DFT results

crystal	symmetry	system	theory	remark	result
the gas-phase oxidative addition Ru(Me-amd)2(CO) + HCl → RuH(Me-amd)2Cl(CO)	-	Me-amd: N,N'-dimethylacetamidinate	PBE0-D3(BJ)//ωB97X-D3(BJ)	the same calculation in ωB97M-V missed its lab check on transition metals' reaction enthalpies; a species has a lower, rearranged form	enthalpy of reaction at 298 K -64.5 kJ mol⁻¹
amorphous InGaZnO4	-	Zn atom (bonded to 4 O; 2.61 Å from the defect) at interstitial H (charge +1; as a hydroxyl; nearest metals Ga at 2.5 Å, Zn at 2.5 Å, Zn at 2.5 Å, Zn at 2.6 Å and Ga at 3.0 Å)	r²SCAN	such values missed their lab check; a learned potential made the glass	⁶⁷Zn quadrupolar coupling constant C_Q 30.2 MHz; electric-field-gradient (EFG) asymmetry η 0.62
zero-bias MIM junction of FE Hf₀.₅Zr₀.₅O₂(001) (Pca2_1) with Ir(111) on both sides	-	8 cation planes thick, ordered alloy, fcc Ir strained to fit the film, abrupt single-domain model, polarization counted from cubic fluorite, at the interface that the polarization points away from	r2SCAN+rVV10	not checked against measurements; the electrode is strained by up to 6.7%	areal density of contacts between oxygen in the film and iridium in the electrode 10.1 per nm²; minimum O(film)–Ir(electrode) interatomic distance d_min 1.97 Å; average O(film)–Ir(electrode) contact distance 2.05 Å; areal density of contacts between zirconium in the film and iridium in the electrode 13.9 per nm²; minimum Zr(film)–Ir(electrode) interatomic distance d_min 2.90 Å; average Zr(film)–Ir(electrode) contact distance 3.46 Å
beta-Si3N4	P63/m	As on N's site, charge +1, spin 1/2, on the N site with 3 Si at a mean 1.73 Å, about C3h symmetry, nucleus: Si with 4 N at 1.72 to 1.74 Å, 3.98 Å from the atom with the most spin, mean of 6 alike	DD-PBE0 on HSE06 geometries	this charge is never the stable one	site spin magnetisation (Voronoi-cell integration) 0.000 electrons
bare TiN(100)	-	trimethylaluminium adsorbed, 1.16 nm² cell	r2SCAN+rVV10	-	shortest aluminum–nitrogen distance, from the molecule to the surface 1.94 Å; shortest carbon–titanium distance, from the molecule to the surface 2.61 Å; adsorption-induced elongation of the molecule's longest-stretched Al-C bond 3 %; q_Bader of the adsorbed molecule 0.03 e
zinc-blende SiGe	F-43m	vacancy of Si next to interstitial H, an ordered alloy, charge -1, spin 1, about C3v symmetry, nucleus: Ge with 4 Si at 2.40 Å, 4.06 Å from the atom with the most spin, mean of 3 alike	DD-PBE0 on HSE06 geometries	the isotropic part lacks core polarization	a_iso(⁷³Ge) -3.67 MHz; ⁷³Ge axial hyperfine parameter b (defined by A∥ = a + 2b) -0.74 MHz
RuCpEt(CO)2 adsorbed on W(110), with half a layer of O in threefold hollows (2×1)	-	coverage 0.88 × 10¹⁴ cm⁻², molecular state	r2SCAN+rVV10	-	adsorbate net charge from Bader analysis -1.23 e; adsorbate-induced work function change -1.02 eV
paired Al_Hf and V_O at the 180° DW on (110) in o-HfO₂ (Pca2_1)	-	with the tetragonal pattern reversed and the polar layers in register, charge +1, defect at (0, 0, 0) and (0.25, -0.25, 0.25) of the non-polar parent's cell, 3-fold O site, one defect per 73 Å² of wall, wall moving with oxygen crossing the cation plane	LDA on r2SCAN+rVV10 geometries	not checked against measurements; depends on the cell's width; an upper bound; uncorrected for its images' field, which can attract the wall	ΔE‡ of the domain-wall step through the defect, easier direction 0.274 eV; domain-wall step barrier through the defect, harder direction 0.870 eV; overall barrier to wall passage through the defect, lower-barrier direction 0.983 eV; overall activation energy for the domain wall to cross the defect, harder direction 0.983 eV